[PET-OMat-S (machine-learned potential)] Ge3Sb6Se2STe9, sheet (remark: doubtful: the cell and its end members may not have kept one structure): mixing energy relative to isostructural GeSb2SeTe3 and GeSb2STe3 sheets = 1.614 meV/atom